Simulation summary

* a bilayer of PtSSe (S-Pt-Se from the bottom) on PtSe2 sliding from AbC AcB to AbC BaC stacking, sites lettered from the bottom, anions in capitals, strained to a common lattice: rev-vdW-DF2 (remark: not checked against measurements) lattice constant 3.669 Å, Δ(V_vac,top − V_vac,bottom) -182.1 mV, reversible 2D polarisation P_⊥ (half the absolute change in perpendicular dipole moment per unit area) 0.806 pC/m
* parallel bilayer of H-WTe2 on PtS2 sliding from AbC AbA to AbC BcB stacking, stacking written from the bottom layer up, anion sites capitalized, lattice mismatch fully accommodated by strain: r²SCAN+rVV10 (remark: not checked against measurements) lattice constant 3.534 Å, PtS2 layer biaxial strain 0.18 %, biaxial strain of the H-WTe2 layer -0.20 %, Δ(V_vac,top − V_vac,bottom) -32.4 mV, reversible 2D polarisation P_⊥ (half the absolute change in perpendicular dipole moment per unit area) 0.143 pC/m, interlayer binding energy (in AbC BcB stacking) 20.99 meV/Å²
* a bilayer of GaSe-type Ga2SSe (Se-Ga-Ga-S from the bottom) on ZrS2 sliding from AbC AbbA to AbC BccB stacking, sites lettered from the bottom, anions in capitals, strained to a common lattice: optB86b-vdW (remark: not checked against measurements) lattice constant 3.669 Å, Δ(V_vac,top − V_vac,bottom) -35.6 mV, reversible 2D polarisation P_⊥ (half the absolute change in perpendicular dipole moment per unit area) 0.158 pC/m
* 6-layer stack of BN in Ab Bc Ca Ab Ca Bc stacking, anion positions in capital letters, lowest atomic plane first: DFT-LDA (remark: not checked against measurements) in-plane lattice parameter a constrained to the monolayer value 2.489 Å, ΔV (top vacuum − bottom vacuum) 147.7 mV, out-of-plane 2D polarization (positive upward) 1.308 pC/m
* a bilayer of GaSe-type Ga2SeTe (Se-Ga-Ga-Te from the bottom) on ZrSe2 sliding from AbC AccA to AbC BaaB stacking, sites lettered from the bottom, anions in capitals, strained to a common lattice: r²SCAN+rVV10 (remark: not checked against measurements) lattice constant 3.854 Å, ZrSe2 layer biaxial strain 1.65 %, biaxial strain of the GaSe-type Ga2SeTe (Se-Ga-Ga-Te from the bottom) layer -1.54 %, magnitude of the electrostatic potential step across a lone GaSe-type Ga2SeTe layer on this lattice 0.336 V, Δ(V_vac,top − V_vac,bottom) -73.8 mV, reversible 2D polarisation P_⊥ (half the absolute change in perpendicular dipole moment per unit area) 0.327 pC/m
* WSSe bilayer sliding from AbA BcB to AbA CaC stacking, lower layer S-W-Se and upper layer Se-W-S from the bottom, biaxially strained by +2%, stacking written from the bottom layer up, anion sites capitalized: optB86b-vdW (remark: not checked against measurements) lattice parameter fixed to that of the isolated monolayer at the same strain 3.296 Å, Δ(V_vac,top − V_vac,bottom) 90.3 mV, reversible 2D polarisation P_⊥ (half the absolute change in perpendicular dipole moment per unit area) 0.400 pC/m, monolayer 2D elastic constant C11 118.7 N/m, monolayer 2D elastic constant C12 23.5 N/m
* a bilayer of GaSe-type Ga2SeTe (Te-Ga-Ga-Se from the bottom) on GaSe-type Ga2SeTe (Se-Ga-Ga-Te from the bottom) sliding from AbbA BaaB to AbbA CbbC stacking, sites lettered from the bottom, anions in capitals: optB86b-vdW (remark: not checked against measurements) in-plane lattice parameter a constrained to the monolayer value 3.935 Å
* monolayer CuBiP2Se6 with a CuInP2S6-type structure, dipole-up state, relaxation started from a polar geometry: r²SCAN+rVV10 (remark: another form is lower than the polar one) lattice constant 6.558 Å